Calculated properties

α-quartz silicon dioxide, C substituting for O (C_O), charge -2, atom: Si with 3 O at 1.63 to 1.65 Å and 1 C at 1.78 Å, part of the defect | PBEsol ΔSCF on r²SCAN geometries (remark: such values missed their lab check; the frozen core may make Si's shifts 10 to 20% too large) | Si 2p core-level shift (CLS) referenced to the ideal bulk crystal -2.93 eV
underdense amorphous InGaZnO4 of density 5.24 g/cm³, metal atom (of those within 4 Å) whose 1s level changes most at interstitial H (charge +1) | HSE06 ΔSCF on r²SCAN geometries (remark: not checked against measurements; a learned potential made the glass; some sites aren't minima in HSE06) | 1σ spread of the Ga 2p core-level binding-energy shift over 11 sites where that atom is Ga 0.24 eV
Si substituting for Co at the coincidence interface of B20 CoSi(001) with two sheets of graphene, most stable site, one antisite atom per 0.77 nm², matched at 4:15 surface cells, rotated by 15°, graphene strained by 0.8% and -3% | r²SCAN+rVV10 (remark: an idealized interface, with no sites tried inside the graphene; may not be fully relaxed; the host has moments that may be an artifact; the interface was relaxed in a higher electronic state) | shortest Si-Si bond length at the antisite atom 2.35 Å | nearest-neighbor Si-Co distance from the antisite atom 2.43 Å | Bader partial charge of the Si antisite defect atom -0.10 e | Voronoi cell volume of the Si antisite atom 15.9 Å^3
formation of [Ag(C2H3O2)(H2O)2] and 3 H2O from [Ag(H2O)5]⁺ and C2H3O2⁻ in aqueous solution, ligand, in any protonation state: acetate | ωB97M-V/SMD//B3LYP-D4 with no outer waters (remark: this method missed its lab check; the method's mean absolute error on like measurements is 8.1 log units; a structure keeps a stray imaginary mode) | log10 K_assoc at T = 25 °C 5.4 | standard Gibbs free energy of reaction at 25 °C -30.9 kJ/mol
Si(110), with one H on each top Si atom, etch step (*Si)(*SiH)2SiCl + HCl(g) → (*SiH)2SiCl2 + *SiH (HCl breaking the Si-Si back bond), 1.25 nm² cell | r²SCAN+rVV10 (remark: this method missed its lab check on barriers) | activation barrier relative to the adsorbed reactants 2.27 eV | ETS (relative to separated reactants) 2.09 eV | reverse activation barrier 2.56 eV
Si–C bond cleavage by aqueous OH⁻ in the low-k organosilicate cluster model Si(CH3)2(OH)-CH3, 3 further explicit waters, etchant at 1 mol/L, direct path with no adduct | r²SCAN-D4/SMD//B3LYP-D4 (remark: this method missed its lab check; B3LYP-D4 and ωB97M-V disagree, so the saddle may be misplaced) | largest free energy barrier at 25 °C measured from the reactants or any preceding minimum 147.8 kJ/mol | per-bond log10 TST rate (rate in s⁻¹) for 1 M etchant at T = 25 °C -13.1
antipolar o-ZrO2 (Pbca) with 18.8% Gd cation substitution compensated by 4.69% vacancies on the O sublattice, stress-free, one quasi-random Zr26Gd6O61 cell | r²SCAN+rVV10 (remark: the antipolar phase is strongly distorted; a more distorted form of the stress-free antipolar phase is lower) | mean Bader net atomic charge on gadolinium 2.20 e | mean Bader net atomic charge on zirconium 2.68 e | mean Bader net atomic charge on oxygen -1.36 e
In-substituted wurtzite Ga0.75Sc0.25N (16.7% cation-site substitution), stress-free, one quasi-random Ga28Sc12In8N48 cell, lowest unconstrained path found for polarization reversal in 48 formula units | r²SCAN (remark: not checked against measurements) | polarization reversal barrier 86.9 meV per formula unit
dissociative electron attachment to gas-phase SFBr yielding Br⁻ and SF | B2GP-PLYP-D3(BJ)//ωB97X-D3(BJ) (remark: not checked against measurements) | 0 K thermochemical threshold energy -1.04 eV
single gas-phase pair of neutral Ga and Cs atoms, lowest electronic state found, spin-unrestricted | scalar-relativistic Hartree-Fock (remark: unlike r2SCAN's) | number of unpaired electrons (nα − nβ) at r = 0.35 Å 2 | number of unpaired electrons (nα − nβ) at r = 0.4 Å 2
the gas-phase oxidative addition Co(CH2CHCH2)(CO)2 + SiH2Cl2 → CoH(CH2CHCH2)(SiHCl2)(CO)2 | collision-limit rate theory on r²SCAN-D4//ωB97X-D3(BJ) (remark: the same calculation in ωB97M-V missed its lab check on rates; no saddle was found, and the real rate may be far lower; a species has a lower, rearranged form; may be far slower at low pressure; the bond is only partly broken in the product) | upper bound on log10 k_HPL at 100 °C (k in cm³/molecule/s) -9.6 | upper bound on log10 k_HPL at 200 °C (k in cm³/molecule/s) -9.6 | upper bound on log10 k_HPL at 300 °C (k in cm³/molecule/s) -10.2 | upper bound on log10 k_HPL at 400 °C (k in cm³/molecule/s) -10.8
single gas-phase pair of neutral Li and Ca atoms, lowest electronic state found, relative to the separate atoms | scalar-relativistic MP2 (remark: not checked against measurements) | interatomic potential energy U(r) at r = 0.7 Å 80.75 eV | interatomic potential energy U(r) at r = 0.8 Å 55.70 eV | interatomic potential energy U(r) at r = 0.9 Å 38.37 eV | interatomic potential energy U(r) at r = 1 Å 26.44 eV | interatomic potential energy U(r) at r = 1.1 Å 18.46 eV | interatomic potential energy U(r) at r = 1.2 Å 13.21 eV
gaseous Li(O2CH), name: (formato)lithium | B2GP-PLYP-D3(BJ)//ωB97X-D3(BJ) (remark: not checked against measurements; more diffuse functions might bind the anion more) | adiabatic electron affinity 0.19 eV | vertical photodetachment energy of the anion 0.22 eV
InMe3 adsorbed on bare θ-TaN(0001), ending in Ta, coverage 1.12 per nm², reacted: split into InCH3 (on Ta), CH2 (on Ta), H (on Ta) and CH3 (on Ta), 2 In-C and 1 C-H bonds opened | rev-vdW-DF2 (remark: the same calculation in r2SCAN+rVV10 missed its lab check; the surface is metastable, as it has a lower form; other products may be lower) | energy of reactive adsorption from the gas phase, negative for exothermic adsorption -6.91 eV
TS1 for Si–N bond cleavage in Si(NH2)(OH)2–NH2 (silicon nitride cluster model) by HF2⁻ in water, 3 further explicit waters, etchant at 1 mol/L, associative path; at this point: Si-F forms | B3LYP-D4/C-PCM | r(Si–N_leaving) 1.701 Å | magnitude of the imaginary frequency ν‡ 128 1/cm | incipient Si–F bond length 2.429 Å | angle θ between the incipient bond and the bond to the leaving group (LG) 79 °
the reaction NiO(Cp)* → Ni(Cp)* + O* on Ni(111) | harmonic transition-state theory on rev-vdW-DF2 (remark: this method missed its lab check on barriers) | log10 of the rate constant of the forward reaction in s⁻¹ at 200 °C 9.6 | log10 of the rate constant of the forward reaction in s⁻¹ at 300 °C 10.3 | log10 of the rate constant of the forward reaction in s⁻¹ at 400 °C 10.8 | log₁₀(k_−1/s⁻¹), reverse step, per site with θ = 1 for each reacting adsorbate, T = 300 °C 9.4
reaction Ir(EtCp)(cod)(g) + SiCl4(g) + 9/2 H2(g) → IrSi(s) + cyclo[C(CHCH3)CHCHCHCH](g) + 2 C2H4(g) + C2H2(g) + 2 CH4(g) + 4 HCl(g), cod: 1,5-cyclooctadiene | optB88-vdW//rev-vdW-DF2 (remark: this method missed its lab check, putting depositions too far uphill) | electronic energy of reaction 3.76 eV | thermodynamic driving force as ΔG of reaction at 200 °C, each gas at 1 bar 0.39 eV | thermodynamic driving force as ΔG of reaction at 300 °C, each gas at 1 bar -0.32 eV | thermodynamic driving force as ΔG of reaction at 400 °C, each gas at 1 bar -1.02 eV
zinc blende Ge0.5Si0.5 in F-43m, Cu substituting for Si (Cu_Si) | r²SCAN with HSE06 band edges (remark: a charge may not be stable; a further charge may be stable; this method missed its lab check) | lowest thermodynamically stable charge state -2 e
tetragonal (P42/nmc) HfO2:Ba with Ba at a cation-site fraction of 6.25% and compensating V_O at an O-site fraction of 3.12%, clamped to the polar phase's (001) plane at +2% biaxial strain, in its own lowest orientation, one quasi-random Hf30Ba2O62 cell | r²SCAN (remark: not checked against measurements; the tetragonal cell is distorted, and is tetragonal only on average) | average ion-clamped dielectric constant ε∞ 4.58
CoCp2 adsorbed on hydroxylated α-Al2O3(0001), with 15.3 bridging OH per nm², coverage 0.73 per nm², intact | r²SCAN+rVV10 | net Bader charge of the adsorbate 0.00 e | adsorption-induced vacuum level shift 0.10 eV | adsorbate magnetic moment, Hirshfeld spin analysis, magnitude 0.99 μB
Pt3Al in P4/mbm | RPBE//rev-vdW-DF2 | harmonic formation enthalpy at 298 K -0.689 eV atom⁻¹
isolated AlN(0001) slab of 4 cation planes built from the P6_3mc wurtzite phase, bare, faces named by its polarization as cut | one-shot HSE06 on r²SCAN+rVV10 orbitals and geometries (remark: not checked against measurements; the film left that phase as it relaxed, and what it became depends on the search; the k-mesh can miss a band edge) | ionisation energy of the positively polarised face 6.28 eV | ionisation energy I of the surface with negative bound charge 6.30 eV | Eea (positively polarised face) 1.17 eV | EA of the negatively polarized surface 1.19 eV | calculated bandgap (counting any surface states) 5.11 eV
Fe2P-type GePd2, r2SCAN structure | PBEsol | ⟨vF⟩ 7.80 ×10⁵ m/s
the gas-phase dissociation CFCl2I⁻ → CFCl2⁻ + I | ωB97M-V//ωB97X-D3(BJ) (remark: not checked against measurements) | dissociation energy D_0 1.32 eV
Ga-site-doped GaN (P63mc, [Ge]/([Ge]+[Ga]) = 6.25%, N_Ge = 2.7×10²¹ cm⁻³), periodic array of neutral dopants, at the undoped r2SCAN lattice, no spin-orbit coupling | LAK on r²SCAN geometries (remark: the same calculation in HSE06 missed its lab check) | c-axis optical effective mass of the undoped host at the same electron density in the rigid-band approximation 0.583 m₀ | conductivity effective mass perpendicular to c (pristine host, rigid-band model, same electron density) 0.649 m₀
amorphous In-Zn-O with In:Zn = 2:1, O atom (bonded to 3 In and 1 Zn at 1.93 to 2.30 Å), defect-free, quenched sample 2 | r²SCAN (remark: such values missed their lab check; a learned potential made the glass) | ¹⁷O C_Q -2.20 MHz | quadrupolar asymmetry parameter ηQ 0.12
Si22C22O33H66 model of organosilicate glass (SiCOH) with a methyl-to-silicon ratio of 1, reaction Si-CH3 + H2O → Si-OH + CH4 of one molecule with one Si-CH3 bond, at one 1.84 Å bond picked as typical, with the attacked Si bonded to 3 O and 1 C, and the leaving C to 3 H and 1 Si at angles of 109°, 112° and 112° to the bond | rev-vdW-DF2 on r²SCAN+rVV10 geometries (remark: not checked against measurements; the glass is a bond-switching model) | encounter complex energy relative to the infinitely separated molecule and glass -0.19 eV
GaLi2Rh in F-43m, averaged over orientations, single crystal with fully diffuse surfaces | PBEsol + a Boltzmann size-effect model (remark: not checked against measurements; its bulk resistivity comes from a calculation that missed its lab check) | resistivity of a 5 nm wide square wire at 295 K 25.8 μΩ cm | resistivity of a 10 nm wide square wire at 295 K 16.7 μΩ cm | resistivity of a 20 nm wide square wire at 295 K 12.0 μΩ cm | resistivity of a 50 nm wide square wire at 295 K 9.32 μΩ cm
O-deficient monoclinic ZrO2 (P21/c) with 3.12% of O sites vacant and uncompensated, clamped to the polar phase's (001) plane at 0% biaxial strain, in its own lowest orientation, Zr32O62 cell | r²SCAN+rVV10 | monoclinic angle β 98.5 ° | average volume per cation 34.71 Å^3 | σin-plane, mean (+ tensile, − compressive) -0.6 GPa
an isolated pair of neutral Ti and I atoms, lowest electronic state found, relative to the separate atoms | scalar-relativistic MP2 (remark: not checked against measurements) | interatomic potential energy U(r) at r = 0.4 Å 3597.1 eV | interatomic potential energy U(r) at r = 0.45 Å 2618.8 eV | interatomic potential energy U(r) at r = 0.5 Å 1942.8 eV | interatomic potential energy U(r) at r = 0.6 Å 1077.4 eV | interatomic potential energy U(r) at r = 0.7 Å 636.1 eV | interatomic potential energy U(r) at r = 0.8 Å 402.7 eV
bixbyite indium sesquioxide, N interstitial (N_i), in its lowest form at each charge | HSE06 (remark: the supercell may bias an open shell's anisotropy; not checked against measurements) | minimum principal component of the elastic dipole tensor, charge state +2, Fermi level at the valence band maximum (positive for expansion) 7.2 eV | median eigenvalue of Pij for q = +2 and EF = Ev (positive = lattice expansion) 13.8 eV | maximum eigenvalue of the elastic dipole tensor Pij for q = +2 and EF = E_VBM (positive = expansive) 19.4 eV
gold (Au) in Fm-3m, isolated [100] nanowire with a diameter of 0.47 nm, made, 4 atoms per repeat, 300 K, current along the wire | r²SCAN (remark: not checked against measurements) | G_ball (ΔEF = -0.2 eV) 2.95 G₀ | G_ball (ΔEF = -0.1 eV) 3.00 G₀ | G_ball (ΔEF = +0.1 eV) 3.00 G₀ | G_ball (ΔEF = +0.2 eV) 3.04 G₀